First-principles data

bare Ru(0001), reaction [CHO2]* + Hf(NMe2)4 → NMe2* + [CHO2]Hf(NMe2)3* (Hf(NMe2)4 = tetrakis(dimethylamido)hafnium) at a full inhibitor layer of HCOOH (bound by HCOOH → CHO2* + ½ H2; 7.6 per nm²), 1.57 nm² cell
functional: optB88-vdW//r2SCAN+rVV10
remark: not checked against measurements; includes a rearrangement of the surface
reaction energy (from the separated reactants to the adsorbed products): -0.53 eV

the reaction MoOF* → MoO* + F* on Mo(110)
functional: rev-vdW-DF2
remark: this method puts whole depositions too far uphill
reaction energy (each species adsorbed separately): 0.53 eV